Calculated properties

Calculations on a Si atom (bonded to 2 H, and to O of the surface) of intact adsorbed SiH2 on a-SiO2 with OH coverage of 4.1 nm⁻² (coverage 0.69 per nm²) with r2SCAN+rVV10 (remark: one small patch, and a learned potential made the glass; the surface is metastable, as it has a lower form; at best metastable, as a reacted form is lower) yield a bond length Si-H of 1.51 Å, a bond length Si-O (to the surface) of 1.99 Å and a height above the adsorbate-free surface's top heavy atom of -0.3 Å. Calculations on a surface Si atom (bonded to H, Si and Ge, and to C of the adsorbate; 0.1 Å below the adsorbate-free surface's top heavy atom) beside intact adsorbed 1,3-dimethylimidazol-2-ylidene on hydrogen-passivated Si0.5Ge0.5(100)-2×1 surface (one H on each dimer atom) (coverage 0.82 per nm²) with r2SCAN+rVV10 (remark: one random arrangement of the alloy; at best metastable, as a reacted form is lower; a bond of the surface opens) yield a bond length Si-H of 1.50 Å, a bond length Si-Si of 2.37 Å, a bond length Si-Ge of 2.39 Å and a bond length Si-C (to the adsorbate) of 1.92 Å. With r2SCAN+rVV10, we obtain for a surface Si atom (bonded to H, 4 Ni and Si; 0.2 Å above the adsorbate-free surface's top heavy atom) beside reacted PH3 (split into PH2 (on Si) and H (on Si)) on bare NiSi(010), in the setting Pnma, whose b is the shortest axis (coverage 0.89 per nm²) (remark: the thin slab distorts; the surface is metastable, as it has a lower form; other products may be lower) a bond length Si-H of 1.50 Å, a shortest bond length Si-Ni of 2.27 Å, a longest bond length Si-Ni of 2.42 Å and a bond length Si-Si of 2.49 Å. With r2SCAN+rVV10, we obtain for a surface Si atom (bonded to H and Si, and to 2 F of the adsorbate; 0.8 Å above the adsorbate-free surface's top heavy atom) beside reacted ClF3 (split into Cl (on Si) and 3 × F (on Si)) on (2×1)-reconstructed Si(100) surface with each dimer atom capped by one H (coverage 0.85 per nm²) (remark: other products may be lower) a bond length Si-H of 1.49 Å, a bond length Si-Si of 2.33 Å, a shortest bond length Si-F (to the adsorbate) of 1.58 Å and a longest bond length Si-F (to the adsorbate) of 1.60 Å. Calculations on a Si atom (bonded to 2 H and 2 I) of intact adsorbed SiH2I2 on clean Si-Co-Si trilayer-terminated CoSi2(111) (coverage 0.91 per nm²) with r2SCAN+rVV10 (remark: at best metastable, as a reacted form is lower) yield a bond length Si-H of 1.48 Å, a shortest bond length Si-I of 2.42 Å, a longest bond length Si-I of 2.53 Å and a height above the adsorbate-free surface's top heavy atom of 3.3 Å. Calculations on a Si atom (bonded to H and 3 Cl, and to O of the surface) of intact adsorbed SiHCl3 on amorphous InGaZnO4 with 6.9 OH per nm² (coverage 0.86 per nm²) with r2SCAN+rVV10 (remark: one small patch, and a learned potential made the glass; the surface is metastable, as it has a lower form; at best metastable, as a reacted form is lower; a bond of the surface opens) yield a bond length Si-H of 1.63 Å, a shortest bond length Si-Cl of 2.13 Å, a longest bond length Si-Cl of 2.15 Å, a bond length Si-O (to the surface) of 1.62 Å and a height above the adsorbate-free surface's top heavy atom of -0.5 Å.